First-principles data

Pd2Sc3 (space group P4/mbm) / HSE06 / theoretical band gap 0.00 eV